First-principles data

PtSTe in P3m1, trigonal, bismuth on the tellurium site, 1 in 9 by PBE+D3(BJ) -> lattice constant a 3.842 Å, lattice constant c 4.765 Å, mean distance from the doped site to its 3 nearest neighbours 2.744 Å, change in volume per atom 0.901 %
magnesium telluride (MgTe) in P6_3mc, hexagonal by PBEsol -> volume 33.4 Å³ per atom
skippenite (Bi2Se2Te), 2D sheet, 1 layer by PBE+D3(BJ) -> ionization potential 5.90 eV
ThS3 in P2_1/m, monoclinic by LDA (remark: doubtful) -> mean electron mass 0.68 electron masses
rocksalt sodium bromide in Fm-3m, cubic, sulfur on the bromine site, 1 in 16 by r2SCAN+rVV10 -> net spin moment of the cell 1 μB, largest spin moment on one atom 0.487 μB
Re3MoTe8 in Pm, monoclinic by PBE+D3(BJ) -> density 9.529 g/cm³, mean distance to the nearest neighbour 2.683 Å, lattice constant a 6.290 Å, lattice constant b 3.406 Å, lattice constant c 13.63 Å, β of the conventional cell 90.16 °
SnSiGe2 in R3m, (11-20) surface, 6.2 Å film, hydrogen-capped by PBEsol -> electron affinity 3.42 eV
Fe2CoPd (110) surface in P4/mmm, tetragonal, 5.7 Å film by revPBE (remark: doubtful: it includes the strain energy of another functional's geometry) -> surface energy 1.94 J/m²
Hf2ZrS5Te in Cm, monoclinic by LDA (remark: doubtful: it includes the strain energy of another functional's geometry) -> energy of formation -1.64 eV per atom
K2NaCl3 in P-3m1, trigonal, barium on the potassium site, 1 in 8 by PBE (remark: doubtful: it includes the strain energy of another functional's geometry) -> substitution energy 0.87 eV
NbSiC2 in R3m, rhombohedral, indium on the silicon site, 1 in 7 by PBEsol -> lattice constant a 3.235 Å, lattice constant c 16.56 Å, mean distance from the doped site to its 4 nearest neighbours 2.229 Å, change in volume per atom 2.997 %
ordered MoS0.5Se1.5 in P2/m, monoclinic by LAK -> calculated smallest direct gap 1.324 eV
Bi5SbTe9 in Cm, monoclinic by LDA -> energy of formation -0.19 eV per atom
VTaC2 in R-3m, rhombohedral by PET-MAD-S 1.6 (machine-learned potential) -> volume 10.0 Å³ per atom
ordered In0.5Ga0.5Sb (11-20) surface in P3m1, trigonal, 6.7 Å film by PBEsol -> surface energy 0.43 J/m²
As4P in Cm, Sb substituting for As (site 3 of 8), 1 in 24 by PBE+D3(BJ) -> lattice constant a 13.51 Å, lattice constant b 3.749 Å, lattice constant c 9.216 Å, mean distance from the doped site to its 3 nearest neighbours 2.672 Å, change in volume per atom 1.659 %